Simulation summary

r2SCAN+rVV10 predicts that Mo(CO)6 on fluorinated anatase TiO2(101) (5.2 terminal and 5.2 bridging F per nm²) (coverage 0.86 per nm², intact) (remark: the gap nearly closes, so it's sensitive to the cell and method) has a shortest nonbonded O···Ti distance between adsorbate O and surface Ti of 3.67 angstrom.